{"formula": "cubic aluminum (Al)", "sg": "Fm-3m", "case": "(111) cleavage through a layer of substitutional Ge on Al sites, 3.63 Ge per nm² or 1 per 4 primitive cells of the plane, neutral cell, cut between atomic planes 2.30 Å apart", "xc": "RPBE on rescaled r2SCAN geometries", "remark": "not checked against measurements", "change in rigid work of separation per Ge atom relative to the pure crystal [eV]": -0.34, "critical stress σc for rigid cleavage, estimated at the r²SCAN peak-stress opening [GPa]": 9.48, "peak traction change Δσ_max/σ_max,0 relative to the pure crystal (estimated at the r²SCAN peak opening) [%]": -12.3}
{"formula": "Ag", "sg": "Fm-3m", "case": "cleavage through a sheet of Ge on Ag sites in the (111) plane, 3.42 Ge per nm² or 1 per 4 primitive cells of the plane, neutral cell, cut between atomic planes 2.37 Å apart", "xc": "DFT (r2SCAN)", "remark": "not checked against measurements", "change in rigid work of separation per Ge atom relative to the pure crystal [eV]": -0.37, "σ_max of the rigid traction–separation curve [GPa]": 11.0, "peak traction change Δσ_max/σ_max,0 relative to the pure crystal [%]": -10.0}